According to optPBE-vdW, CeSn₃O₈ (Pm3̄m, #221) (remark: doubtful: the cell and its end members may not have kept one structure) has an excess enthalpy over a mechanical mixture of Fm3̄m CeO₂ and Fm3̄m SnO₂ of 89.78 meV per atom.